First-principles data

HSE06 on r2SCAN geometries gives an O atom (bonded to 3 In; 1.56 Å from the defect) at interstitial H (charge +1; as a hydroxyl; nearest metals Zn at 2.4 Å, In at 2.6 Å, Ga at 2.6 Å, In at 2.8 Å and In at 2.9 Å) in amorphous InGaZnO₄ generated with a cooling rate of 270 K/ps (remark: such values missed their lab check; a learned potential made the glass) a C_Q (e²qQ/h) of ¹⁷O of 4.79 MHz.